Computed values

## tetragonal Ti5Zn4Al (P4/mmm, no. 123)
DFT (r2SCAN) results
density of states within about 0.2 eV of the Fermi level: 0.477 states/eV per atom
spin polarisation near the Fermi level: 15.24 %

## tetragonal RuNi2Al3(101) slab (P4/mmm, no. 123), 11.2 Å film
BLYP results
work function: 3.8 eV

## tetragonal Ti5WCo4 (P4/mmm, no. 123)
DFT (PBEsol) results
density of states within about 0.2 eV of the Fermi level: 1.034 states/eV per atom
shear modulus (Hill average): 55.48 GPa
Young's modulus (Hill average): 152.1 GPa
elastic constant C11: 252.9 GPa
elastic constant C12: 199.7 GPa
elastic constant C13: 135.2 GPa

## cubic Pt3In7 (Im-3m, no. 229), Mn_Pt center, 1 in 12
hybrid DFT (HSE06) results
density of states within about 0.4 eV of the Fermi level: 0.225 states/eV per atom
spin polarisation near the Fermi level: -14.19 %
largest spin moment on one atom: 4.233 μB